Computed values

Crystal, Space group, Case, Method, Remark, Result
the reaction SiF* → F* + Si* on Si-terminated NbSi2(10-12) precovered with 13.7 Si per nm², -, 1.53 nm² cell, r2SCAN+rVV10//rev-vdW-DF2, not checked against measurements; the surface itself rearranges; the layer has a lower arrangement that the search missed, ΔE_rxn (species adsorbed separately) -0.36 eV
amorphous In-Ga oxide (In:Ga = 1:2), -, "Ga atom (bonded to 4 O; 2.38 Å from the defect) at interstitial H (charge +1; as a hydroxyl; nearest metals Ga at 2.4 Å, Ga at 2.5 Å, In at 2.6 Å, Ga at 2.9 Å and In at 3.3 Å)", DFT-r2SCAN, "not checked against measurements; a learned potential made the glass; includes a lasting rearrangement of the glass; without the cell's charged background, about 0.2 eV higher per unit of positive charge; with the core hole its sign may differ", "initial-state Ga 1s core-level shift (CLS) from the mean Ga binding energy in the defect-free film 0.02 eV; Ga 1s BE shift (initial state only, same atom, defective minus pristine) 0.01 eV"
wurtzite ZnS with Cd on 41.7% of the cation sites, -, "stress-free, one quasi-random Zn28Cd20S48 cell, single domain", r2SCAN+rVV10, -, clamped-ion piezoelectric stress constant e33 -0.69 C/m2; ion-relaxation contribution to e33 1.05 C/m2; C33 (clamped-ion) 163 GPa
reaction cyclo[CH(Si)CHCHCHCH]* → (Cp)* + Si* on Mo/Si-terminated tetragonal MoSi2(110), -, -, r2SCAN+rVV10//rev-vdW-DF2, the same calculation in rev-vdW-DF2 missed its lab check, "E_TS − E_IS, with the adsorbed reactant as initial state 0.47 eV"
amorphous gallium zinc oxide (5:1 Ga:Zn) with one O replaced by N, -, "O site, pre-defect bonds to Ga of 1.84/1.86/2.01 Å, E_F = E_C, vs. ½N2 and ½O2", DFT-r2SCAN, "a learned potential made the glass; not checked against measurements, and a related check on crystals missed; a single hole may be bound too weakly; one site in one model; may include the glass's own relaxation", formation energy in charge state 0 4.50 eV
an N vacancy near the interface of amorphous Al2O3 on amorphous Si3N4, -, "1.8 Å into the amorphous Si3N4 from interface 2, at a site bonded to 3 Si", DFT-HSE06, one site in one model, "total spin moment in charge state +3 0.00 μ_B; d(Si–Si), shortest across the vacancy in the +3 charge state 3.61 Å"
zero-bias junction of FE Hf0.5Zr0.5O2(001) (Pca2_1) with Ti-terminated TiN(111) on both sides, -, "8 cation planes thick, ordered alloy, rock-salt TiN strained to fit the film, abrupt single-domain model, polarization counted from cubic fluorite, with 1/2 O removed and 1/2 F added for each outermost cation at its top interface, polarized toward the top interface", spin-polarized r2SCAN+rVV10 on geometries relaxed without spin, the same calculation in HSE06 missed its lab check, E_C − E_F at the interface that the polarisation points away from 0.87 eV; electron Schottky barrier height with polarization pointing toward the interface 0.77 eV; hole SBH at the interface on the tail side of the polarization vector 3.75 eV; p-type Schottky barrier with polarisation pointing towards the interface 3.85 eV
hydroxylated (-111)-oriented monoclinic HfO2 surface with 2.3 × 10¹⁴ terminal and 2.3 × 10¹⁴ bridging OH per cm², -, "gain peak (mostly the umbrella of CH3 bonded to S) in the infrared difference spectrum (after less before, reacting groups only, field normal to the surface, 20 cm-1 line width) of the step OH* + MeSO3H → O3SMe* + H2O, computational cell 1.3 nm² in area", r2SCAN+rVV10, not checked against measurements; the product may have lower forms, increase in infrared intensity per cell (equivalent single line of the same height) 14 km/mol
"*N2H4 → *NH2NH + *H on PF3*-precovered Ir(111), 2.9 PF3* nm⁻²", -, slab area 1.03 × 10⁻¹⁴ cm² per cell, optB88-vdW//rev-vdW-DF2, the same calculation in rev-vdW-DF2 missed its lab check on clean surfaces' barriers; any barrier to entering the layer is left out, transition-state energy referenced to the vapour-phase reactant -0.95 eV
oxygen vacancy (V_O) in the vicinity of the Al2SiO5/GaN(0001) interface, -, "4.0 Å deep in amorphous Al2SiO5, from the Ga-face GaN(0001) interface (no. 1), at a site with bonds to 2 Al and 1 Si", DFT-r2SCAN, one site in one model; a nearby site is lower; a lower state of another sort isn't counted; includes a wider rearrangement of the stack; a lower structure may be missing; the same calculation in HSE06 missed its lab check, "E(+2/0) − E_V, with E_V of GaN 2.16 eV"
[Au(C2H7NO)(OH)]⁰(aq), -, "linear, singlet, ligand bound by 1 amine N, protonated at alcohol O; ligand, in any protonation state: ethanolamine", ωB97M-V/SMD//B3LYP-D4 with no outer waters, -, Au–ligand Wiberg bond order (amine N donor) 0.39; WBI of the Au–O(hydroxide) bond 0.43
pristine Ta(110), -, "surface Ta atom (bonded to H and 10 Ta; level with the adsorbate-free surface's top heavy atom) beside reacted SiMe2(NMe2)2 (split into C4H12NSi (on Ta), C2H5N (on Ta) and H (on Ta)), 0.81 nm⁻² coverage", r2SCAN+rVV10, other products may be lower, bonded Ta–H distance 1.97 Å; minimum bond distance r_min(Ta–Ta) 2.79 Å; maximum bond distance r_max(Ta–Ta) 3.29 Å
nitrogen vacancy near the Si4O5N2/Si(001) interface, -, "1.7 Å deep in the a-Si4O5N2 layer measured from interface 1, bonded to 3 Si", DFT-r2SCAN, one site in one model; the carrier is trapped on other atoms nearby; its rebonding leaves an atom further out short of a bond; the same calculation in HSE06 missed its lab check, thermodynamic charge-state transition energy (+1/0) from the top of the silicon valence band 0.35 eV
bilayer of α-In2Se3-type Ga2Te3 (fourfold side down) on α-In2Se3-type Ga2Te3 (fourfold side up) in AcBbA AcCbA stacking, -, "stacking listed bottom to top, anions in uppercase", DFT (LDA), "not checked against measurements; rough, as the gap is nearly or fully closed; a layer's own planes slip at some shifts, so it may keep its form only by symmetry; a layer's own planes begin to slip between the stable stackings", energy relative to AcBbA BaAcB stacking 85.68 meV per unit cell
polar o-Hf0.5Zr0.5O2 co-doped on the cation sublattice with Zn (6.25%) and W (6.25%), -, "σ = 0, Hf14Zr14Zn2W2O64 SQS (one configuration), monodomain, direction 1 = longest axis, direction 3 = +P defined from the fluorite structure", DFT (LDA), not checked against measurements, piezoelectric tensor element e33 -1.61 C/m2; piezoelectric tensor element e31 -1.65 C/m2; piezoelectric tensor element e32 -1.51 C/m2; piezoelectric tensor element e15 -0.20 C/m2; piezoelectric tensor element e24 0.73 C/m2
AlH(CH3)I* → AlH(CH3)* + I* on Al/Cu-terminated η2-CuAl(001) (axes b < c < a), -, -, rev-vdW-DF2, this method puts whole depositions too far uphill, ΔE_rxn (species adsorbed separately) -0.08 eV
rhombohedral LaAlO3, -, "Zn incorporated on the Al sublattice (Zn(Al)), charge -1, atom: O with 1 Al at 1.83 Å, 1 Zn at 2.03 Å and 4 La at 2.44 to 2.90 Å, 2.0 Å from the defect", r2SCAN ΔSCF, such values missed their lab check, O 1s core-level shift relative to the perfect crystal -0.48 eV; initial-state term of ΔE_B(O 1s) (defective minus perfect crystal) -0.32 eV; final-state relaxation contribution to the O 1s BE shift from the perfect-lattice value -0.16 eV
the gas-phase abstraction B(CH3)3 + Br → B(CH2)(CH3)2 + HBr, -, -, PBE0-D3(BJ)//ωB97X-D3(BJ), the same calculation in ωB97M-V missed its lab check on activation energies; the saddle lies below the separated products, "enthalpy of activation at 298 K (doublet pathway, from separated reactants) 12.8 kJ/mol"
reaction Al(CH3)3* → Al(CH3)2* + CH3* on Al-terminated γ-TiAl(110) precovered with 8.8 CH3 per nm², -, slab area 1.37 × 10⁻¹⁴ cm² per cell, optB88-vdW//rev-vdW-DF2, "the same calculation in rev-vdW-DF2 missed its lab check on clean surfaces' barriers; the layer has a lower arrangement that the search missed; the saddle has no imaginary mode on a rigid slab; the surface itself rearranges; the layer rearranges into a higher form than its reference, and a lower one may exist; the search may have missed a lower arrangement of the layer; may include a further rebuilding of the surface; the layer is metastable", transition-state energy referenced to the vapour-phase reactant 1.87 eV
amorphous ternary oxide containing indium and gallium in a mole ratio of 3 to 1, -, "O atom (bonded to 3 In; 3.60 Å from the defect) at interstitial H (charge +1; as a hydroxyl; nearest metals Ga at 2.4 Å, In at 2.6 Å, In at 2.7 Å, In at 2.8 Å and In at 3.1 Å)", DFT-r2SCAN, "not checked against measurements; a learned potential made the glass; without the cell's charged background, about 0.2 eV higher per unit of positive charge; with the core hole its sign may differ", "initial-state O 1s core-level shift (CLS) from the mean O binding energy in the defect-free film -0.64 eV; O 1s BE shift (initial state only, same atom, defective minus pristine) 0.04 eV"
"Ge(110), with one H on each top Ge atom, after replacing 8.8 H per nm² by Cl", -, 1.36 nm² cell, r2SCAN+rVV10, -, "average Bader charge, before surface modification, on surface Ge atoms that receive 1 added Cl 0.31 e; mean net atomic charge (Bader) after modification, surface Ge with 1 added Cl neighbours 0.51 e; d_bb(Ge–Ge), mean over intact back bonds, before modification, surface Ge bonded to 1 added Cl 2.433 Å; avg. Ge-Ge back bond length, modified surface, intact bonds, surface Ge with 1 added Cl 2.415 Å"
α-Al2O3, R-3c, "N incorporated on the O sublattice adjacent to Hf incorporated on the Al sublattice (N(O)–Hf(Al)), charge 0, atom: Hf with 5 O at 1.98 to 2.15 Å and 1 N at 2.01 Å, part of the defect", DFT-r2SCAN, -, ground-state partial charge on hafnium from Bader analysis 2.52 e
alpha-quartz SiO2, P3221, "H interstitial adjacent to a Si-site vacancy (H(i)–V(Si)), minimum-energy configuration at every charge state", DFT-r2SCAN, depends on the cell's size; not checked against measurements, relaxation volume in charge state 0 1.4 Å^3
Pt(111) with one fcc-bound O atom per four top-layer Pt atoms (2×2 periodicity), -, "surface Pt atom (bonded to O and 9 Pt, and to C of the adsorbate; 0.9 Å below the adsorbate-free surface's top heavy atom) beside the adsorbed product of the step Ru(dmbd)(CO)3 → C9H9O3Ru* + H* (Ru(dmbd)(CO)3 dissociates at a C-H bond of one of the diene's methyls; dmbd = 2,3-dimethylbutadiene), 0.94 nm⁻² coverage", r2SCAN+rVV10, the program warned about the relaxation's electronic state; the product may have lower forms, bonded Pt–O distance 2.10 Å; minimum bond distance r_min(Pt–Pt) 2.71 Å; maximum bond distance r_max(Pt–Pt) 3.04 Å; length of the Pt-C bond to the adsorbed species 2.04 Å